Within ωB97M-V//ωB97X-D3(BJ), the product complex of the gas-phase ligand exchange Rh(CH2CHCH2)3 + GeH4 → RhH(CH2CHCH2)2 + GeH3CH2CHCH2 (singlet) (remark: not checked against measurements) is found to have a relative enthalpy ΔH at 298 K (isolated reactants taken as zero) of -9.1 kJ/mol.

Within PBE0-D3(BJ)//ωB97X-D3(BJ), the product complex for the gas-phase ligand-exchange reaction InF3 + Ga(CH3)3 → In(CH3)F2 + Ga(CH3)2F (S = 0) (remark: not checked against measurements) is found to have a relative enthalpy ΔH at 298 K (isolated reactants taken as zero) of -271.9 kJ/mol.

the product complex of the gas-phase protolysis Ru(CH2CHCH2)2(cod) + CH3OH → Ru(CH2CHCH2)(CH3O)(cod) + CH3CHCH2 (singlet; cod: 1,5-cyclooctadiene) was studied in PBE0-D3(BJ)//ωB97X-D3(BJ) (remark: not checked against measurements), where its relative enthalpy ΔH at 298 K (isolated reactants taken as zero) equals 39.3 kJ/mol.

Within r2SCAN-D4//ωB97X-D3(BJ), the reactant complex of the gas-phase protolysis SiBr2(OH)2 + H2O → SiBr(OH)3 + HBr (singlet) (remark: not checked against measurements) is found to have a relative enthalpy ΔH at 298 K (isolated reactants taken as zero) of -32.2 kJ/mol.

Within r2SCAN-D4//ωB97X-D3(BJ), the pre-reactive complex in the gas-phase insertion reaction of TiF4 with SiHCl to give Ti(SiHClF)F3 (S = 0) (remark: not checked against measurements) is found to have a relative enthalpy ΔH at 298 K (isolated reactants taken as zero) of -54.5 kJ/mol.

the product complex of the gas-phase silylation Sc(Me-amd)Cp2 + Si2H6 → Sc(SiH3)Cp2 + SiH3N(C(CH3)(NCH3))(CH3) (singlet; Me-amd: N,N'-dimethylacetamidinate) was studied in ωB97M-V//ωB97X-D3(BJ) (remark: not checked against measurements), where its relative enthalpy ΔH at 298 K (isolated reactants taken as zero) equals 45.1 kJ/mol.

the product complex for the gas-phase ligand-exchange reaction Sn(C2H5)Cl3 + Zn(C2H5)2 → Sn(C2H5)2Cl2 + Zn(C2H5)Cl (S = 0) was studied in r2SCAN-D4//ωB97X-D3(BJ) (remark: not checked against measurements), where its relative enthalpy ΔH at 298 K (isolated reactants taken as zero) equals -130.8 kJ/mol.

an intermediate in the insertion channel leading to Ru(SiClF2)Cl(CO)3 in the gas-phase RuCl2(CO)3 + SiF2 reaction (in the singlet state, with the new bonds and those yet to be cleaved) was studied in ωB97M-V//ωB97X-D3(BJ) (remark: not checked against measurements), where its relative enthalpy ΔH at 298 K (isolated reactants taken as zero) equals -224.3 kJ/mol.

Within ωB97M-V//ωB97X-D3(BJ), the product complex for the gas-phase ligand-exchange reaction MoF6 + GeH4 → MoHF5 + GeH3F (S = 0) (remark: not checked against measurements) is found to have a relative enthalpy ΔH at 298 K (isolated reactants taken as zero) of 17.4 kJ/mol.

Within ωB97M-V//ωB97X-D3(BJ), the product complex for the gas-phase ligand-exchange reaction NbI5 + Al(C2H5)3 → Nb(C2H5)I4 + Al(C2H5)2I (S = 0) (remark: not checked against measurements) is found to have a relative enthalpy ΔH at 298 K (isolated reactants taken as zero) of -129.3 kJ/mol.

Within r2SCAN-D4//ωB97X-D3(BJ), the product complex for the gas-phase ligand-exchange reaction WOCl4 + Ga(CH3)3 → WO(CH3)Cl3 + Ga(CH3)2Cl (S = 0) (remark: not checked against measurements) is found to have a relative enthalpy ΔH at 298 K (isolated reactants taken as zero) of -100.4 kJ/mol.

Within PBE0-D3(BJ)//ωB97X-D3(BJ), the post-reaction complex of the abstraction Ga(C2H5)3 + NH2 → Ga(CH3CH)(C2H5)2 + NH3 in the gas phase (spin-1/2 state) (remark: not checked against measurements) is found to have a relative enthalpy ΔH at 298 K (isolated reactants taken as zero) of -119.4 kJ/mol.

Within ωB97M-V//ωB97X-D3(BJ), the reactant-complex minimum on the gas-phase potential energy surface for the oxidative addition RuCl2(CO)2 + CH3CH2I → Ru(C2H5)Cl2I(CO)2 (S = 0) (remark: not checked against measurements) is found to have a relative enthalpy ΔH at 298 K (isolated reactants taken as zero) of -97.8 kJ/mol.

Within r2SCAN-D4//ωB97X-D3(BJ), the reactant complex (RC) for the ligand-exchange reaction SiH3F + BH3 → SiH4 + BH2F in the gas phase (S = 0) (remark: not checked against measurements) is found to have a relative enthalpy ΔH at 298 K (isolated reactants taken as zero) of -81.3 kJ/mol.

Within PW6B95-D3(BJ)//ωB97X-D3(BJ), the Ta(CH3O)2Cl3···CH3OH precursor complex on the gas-phase protolysis pathway to Ta(CH3O)3Cl2 + HCl (S = 0) (remark: not checked against measurements) is found to have a relative enthalpy ΔH at 298 K (isolated reactants taken as zero) of -79.2 kJ/mol.

Within ωB97M-V//ωB97X-D3(BJ), an intermediate in the oxidative addition reaction RhH(PF3)3 + H2 → RhH3(PF3)3 in the gas phase (in the singlet state, with the new bonds and those yet to be cleaved) (remark: not checked against measurements) is found to have a relative enthalpy ΔH at 298 K (isolated reactants taken as zero) of -36.6 kJ/mol.